sapphire (Al2O3), Al-site Mn, charge -1, spin 5/2, about C3 symmetry, nucleus: Al with 6 O at 1.90 to 1.93 Å, 2.76 Å from the atom with the most spin by DD-PBE0 on HSE06 geometries -> ²⁷Al nuclear quadrupole coupling constant (NQCC) 1.25 MHz, Voronoi atomic spin population ρ -0.001 electrons